[DFT (r2SCAN)] PrPd2Si2 (I4/mmm), (101) surface, ending in half a plane of Pr over Pd: surface energy σ = 1.6 J/m^2
[DFT (r2SCAN)] cubic diamond (carbon), (S_C–P_C) defect complex (remark: P_C–S_C(+3) may not be converged): lowest obtained energy ΔE_min at 2.52 Å defect spacing and charge +3, measured from the closest-pair configuration = -1.42 eV, lowest obtained energy ΔE_min at 2.95 Å defect spacing and charge +3, measured from the closest-pair configuration = -1.74 eV, lowest obtained energy ΔE_min at 3.56 Å defect spacing and charge +3, measured from the closest-pair configuration = -1.93 eV
[hybrid DFT (HSE06)] β-gallia (#12), (Oᵢ–Al_Ga) defect complex: metastable trap level Et − Ev (0/-1) = 3.58 eV, metastable trap depth Ec − Et (0/-1) = 0.60 eV, metastable trap level Et − Ev (-1/-2) = 2.93 eV, metastable trap depth Ec − Et (-1/-2) = 1.25 eV
[DD-RSH-CAM] Sr2MgSb2 (Cmc21), Li on Mg's site: trap level Et − Ev (0/-1) = 0.05 eV, trap depth Ec − Et (0/-1) = 1.43 eV
[DFT (r2SCAN)] BaLaRh₄ (111) (#216), terminated by half a layer of Rh over Ba: workfunction = 2.0 eV
[DD-RSH-CAM] 4H-silicon carbide, Taᵢ center: trap level Et − Ev (+2/+1) = 1.80 eV, trap depth Ec − Et (+2/+1) = 1.56 eV, trap level Et − Ev (+1/0) = 2.47 eV, trap depth Ec − Et (+1/0) = 0.89 eV, trap level Et − Ev (0/-1) = 2.87 eV, trap depth Ec − Et (0/-1) = 0.49 eV
[r²SCAN with HSE06 band edges] F₈Sc₂Sr (#12), La_Sr center, growth conditions most conducive to defect formation (remark: further charges may be stable): formation energy (EF = Eg/2) = -2.73 eV
[r²SCAN+rVV10 with HSE06 band edges] trigonal selenium (#152), S_Se center: trap level Et − Ev (0/-2) = 1.49 eV, trap depth Ec − Et (0/-2) = 0.08 eV